Compound & Symmetry & System & Theory & Remark & Result \\
\hline
a-InGaZnO (In:Ga:Zn = 4:1:1) & - & In atom (bonded to 6 O at 2.12 to 2.61 Å), defect-free, quenched sample 3 & DFT-r2SCAN & such values missed their lab check, which had only other elements; a learned potential made the glass; the sign means little, as η is near 1 & indium-115 quadrupolar coupling C_Q -154 MHz; asymmetry parameter η of the electric field gradient tensor 0.97 \\
amorphous InGaZnO₄ generated with a cooling rate of 3 K/ps & - & Zn atom (bonded to 4 O at 1.91 to 2.00 Å), defect-free, quenched sample 4 & DFT-r2SCAN & such values missed their lab check; a learned potential made the glass; the sign means little, as η is near 1 & ⁶⁷Zn NMR quadrupolar coupling parameter C_Q 16.6 MHz; asymmetry parameter η of the electric field gradient tensor 0.95 \\
WAl₅(0001) surface & P6₃22 & outer planes as cut: Al2W/Al3/Al2W/Al3 at depths of 0.0/2.2/4.4/6.6 Å & r2SCAN+rVV10//rev-vdW-DF2 & not checked against measurements & WF 4.33 eV \\
gas-phase reaction ScBr3 + NH3 → ScBr2(NH2) + HBr & - & - & ωB97M-V//PBE0-D3(BJ) & not checked against measurements & molar enthalpy of reaction, Δ_rH_m, at 298 K 85.9 kJ/mol; ΔGr at 298 K and 1 bar 83 kJ/mol; ΔGr at 500 K and 1 bar 80 kJ/mol; ΔGr at 700 K and 1 bar 75 kJ/mol \\